Computed values

Crystal, Symmetry, Case, Theory, Remark, Work function [eV]
WMo, -, "(111) film, about 7 Å thick, with Ta for the outermost W", DFT-HSE06, -, 3.7
yttrium monosulphide, -, "(001) thin film, thickness ~11 Å, Mn replacing the outermost Y atoms", DFT-HSE06, doubtful: this k-mesh is coarse for a metal, 3.4
Ba-Pd-Zn-Al compound BaPdZnAl, "R3m, rhombohedral", "(11-20)-oriented surface, slab thickness = 8.7 Å", TASK, -, 2.1
La-Ni-Cu-Al compound LaNiCuAl2, "P4/nmm, tetragonal", "(100)-oriented surface, slab thickness = 10.6 Å", DFT-r2SCAN, -, 3.7
ordered GaP0.5As0.5, -, "(0001) thin film, approximately 13 Å thick", WC, -, 4.2
lithium ozonide(100) surface, "Imm2, orthorhombic", slab thickness = 6.8 Å, DFT (LDA), -, 5.3
nickel tantalum sulfide (NiTa2S6), -, atomically thin sheet, SOGGA, -, 5.5
V-Mo-Mn compound V4MoMn5, "P4/mmm, tetragonal", "(101)-oriented surface, slab thickness = 11.2 Å", HISS, -, 3.9
WMoCr, P3m1, "(11-20) surface, 4.3 Å film", HSEsol+SOC, -, 4.7
Mg2NiAg, Fm-3m, "(110) surface, 4.5 Å film", HLE17, -, 3.9
Sc-Pt-In compound ScPtIn2, "I4/mmm, tetragonal", "(100)-oriented surface, slab thickness = 4.5 Å", DFT-HSE06, -, 3.9
Sc-Au compound ScAu, -, "(110) thin film, approximately 14 Å thick", DFT-HSE06, -, 3.7